{"compound": "hexagonal CTeY2 (10-10)", "space_group": "P6_3/mmc", "method": "r²SCAN+rVV10", "work function φ [eV]": 3.97}
{"compound": "Ca2AuN", "space_group": "Cmcm", "system": "(010) surface", "method": "r2SCAN", "work function φ [eV]": 3.99}
{"compound": "ZrPd2", "space_group": "Immm", "system": "(112) surface", "method": "r²SCAN+rVV10", "work function φ [eV]": 3.95}
{"compound": "orthorhombic Al2Au10Ca (010)", "space_group": "Fmmm", "method": "r2SCAN", "work function φ [eV]": 4.76}
{"compound": "tetragonal Au4Ba3La (104)", "space_group": "P4/mmm", "method": "r2SCAN", "work function φ [eV]": 2.47}
{"compound": "Hf4WN4", "space_group": "I4/m", "system": "(001) surface", "method": "r2SCAN", "work function φ [eV]": 2.93}
{"compound": "cubic MnU (211)", "space_group": "Fd-3m", "method": "r2SCAN", "work function φ [eV]": 3.46}
{"compound": "cubic InPd (221)", "space_group": "Pm-3m", "method": "r2SCAN", "work function φ [eV]": 4.40}
{"compound": "LaAu3Si2", "space_group": "C2/m", "system": "(001) surface", "method": "r2SCAN", "work function φ [eV]": 4.60}
{"compound": "Ti4InC2", "space_group": "Cmcm", "system": "(130) surface", "method": "r2SCAN", "work function φ [eV]": 4.05}
{"compound": "rhombohedral Ge7HoIr3 (10-10)", "space_group": "R-3c", "method": "r²SCAN+rVV10", "work function φ [eV]": 4.60}
{"compound": "trigonal As2CrTi (10-12)", "space_group": "P-3m1", "method": "r2SCAN", "work function φ [eV]": 4.63}